Calculated properties

With MACE-MPA-0 (machine-learned potential), we obtain for a (001)-oriented surface of tin (Sn) in Cmce (12.9 Å thick) a surface energy of 0.30 J/m2. Experimentally, Sn (I41/amd) has a mean surface energy of 0.68 J/m² (solid at melting point). Calculations on a (11-20)-oriented surface of cadmium metaarsenate (CdAs<sub>2</sub>O<sub>6</sub>) in P-31m (9.8 Å thick) with PBEsol yield a surface energy of 1.15 J/m2. Calculations on the MoSi2-type AlAu<sub>2</sub> (001) surface (4.4 Å thick) with PBE (remark: doubtful: it includes the strain energy of another functional's geometry) yield a surface energy of 0.92 J/m2. Calculations on the STeZn<sub>2</sub> (11-20) surface in P3m1 (8.1 Å thick) with PET-OMat-S (machine-learned potential) yield a surface energy of 0.12 J/m2. With r2SCAN, we obtain for the (100) surface of SnPbSeTe in P4/nmm (8.8 Å film) a surface energy of 0.23 J/m2. With Stillinger-Weber (force field), we obtain for the S<sub>2</sub>Se<sub>3</sub>TeZn<sub>6</sub> (100) surface in C2 (11.9 Å thick) a surface energy of 1.00 J/m2. Calculations on the tetragonal STO (100) surface (8.2 Å thick) with PBEsol (remark: doubtful: the cells may differ in a second way, such as a distortion that only some of them made, so their differences needn't come from the stated change) yield a surface energy of 1.13 J/m2. Calculations on the (100) surface of IrRh2Sn in I4/mmm (4.0 Å film) with r2SCAN (remark: doubtful: it includes the strain energy of another functional's geometry) yield a surface energy of 1.72 J/m2. Calculations on the B<sub>2</sub>HfTi (100) surface in Pmn2<sub>1</sub> (9.4 Å thick) with r2SCAN+SOC (remark: doubtful: it includes the strain energy of another functional's geometry) yield a surface energy of 3.04 J/m2. With PBE, we obtain for the (11-20) surface of wurtzite AlN in P63mc (4.7 Å film) a surface energy of 2.29 J/m2. With r2SCAN, we obtain for the TaW<sub>3</sub> (0001) surface in R-3m (3.7 Å thick) (remark: doubtful: it includes the strain energy of another functional's geometry) a surface energy of 3.53 J/m2. With r2SCAN, we obtain for the alpha-PbO2-type germania (100) surface in Pbcn (8.6 Å thick) a surface energy of 1.84 J/m2. With r2SCAN, we obtain for the Ag<sub>2</sub>BaS<sub>4</sub>Sn (010) surface in I222 (3.6 Å thick) a surface energy of 0.29 J/m2. With PBE, we obtain for the As<sub>2</sub>MoNb (010) surface in P2<sub>1</sub>/m (5.2 Å thick) a surface energy of 1.52 J/m2. With MACE-MPA-0 (machine-learned potential), we obtain for the B<sub>2</sub>CoFe (010) surface in Amm2 (4.3 Å thick) a surface energy of 2.74 J/m2. Calculations on the (10-10) surface of AuCuSb2 in P-3m1 (3.7 Å film) with PET-OMat-S (machine-learned potential) yield a surface energy of 0.28 J/m2. With LDA, we obtain for the Cd<sub>2</sub>Te<sub>3</sub>Zn (11-20) surface in P3m1 (9.2 Å thick) (remark: doubtful: it includes the strain energy of another functional's geometry) a surface energy of 0.41 J/m2. Calculations on the (010) surface of Zr2SiGe in P21/m (5.8 Å film) with PBE yield a surface energy of 1.63 J/m2. With PET-OMat-S (machine-learned potential), we obtain for the L12 Ag<sub>3</sub>Mg (111) surface (7.1 Å thick) a surface energy of 0.76 J/m2. With PBEsol, we obtain for a (010)-oriented surface of cadmium orthostannate (Cd<sub>2</sub>SnO<sub>4</sub>) in Pbam (14.9 Å thick) a surface energy of 0.95 J/m2. Calculations on the GeMgO<sub>2</sub> (001) surface in Pnma (15.1 Å thick) with SevenNet-0 (machine-learned potential) yield a surface energy of 0.34 J/m2. Calculations on the orthorhombic barium chloride (001) surface (4.7 Å thick) with rev-vdW-DF2 (remark: doubtful: it includes the strain energy of another functional's geometry) yield a surface energy of 0.28 J/m2. Calculations on the (010) surface of MgCdZn2O4 in Amm2 (8.0 Å film) with LDA (remark: doubtful: it includes the strain energy of another functional's geometry) yield a surface energy of 2.38 J/m2. Calculations on the half-Heusler lithium zinc nitride (110) surface (6.9 Å thick) with PET-OMAD-S (machine-learned potential) yield a surface energy of 1.06 J/m2. Calculations on the CaF2-type cobalt disilicide (111) surface (18.3 Å thick) with PBE (remark: doubtful: it includes the strain energy of another functional's geometry) yield a surface energy of 1.56 J/m2. Calculations on the (110) surface of FeCoNi in I4mm (8.7 Å film) with PBE (remark: doubtful: it includes the strain energy of another functional's geometry) yield a surface energy of 2.56 J/m2. With PBEsol, we obtain for the P<sub>2</sub>TaV (100) surface in Imm2 (6.4 Å thick) a surface energy of 2.92 J/m2. With PBE, we obtain for a (010)-oriented surface of aluminium niobate (AlNbO<sub>4</sub>) in Pbcn (11.3 Å thick) (remark: doubtful: it includes the strain energy of another functional's geometry) a surface energy of 0.95 J/m2. Calculations on the delta′-niobium mononitride (10-10) surface in P6<sub>3</sub>/mmc (10.3 Å thick) with WC (remark: doubtful: it includes the strain energy of another functional's geometry) yield a surface energy of 2.57 J/m2. Calculations on the β-molybdenum monoboride (001) surface (4.6 Å thick) with PW91 (remark: doubtful: it includes the strain energy of another functional's geometry) yield a surface energy of 3.47 J/m2. With PBE, we obtain for the HTaV (010) surface in Cm (4.8 Å thick) (remark: doubtful: it includes the strain energy of another functional's geometry) a surface energy of 2.65 J/m2. Calculations on the AlGaNP (010) surface in Cm (5.2 Å thick) with PBEsol yield a surface energy of 1.04 J/m2.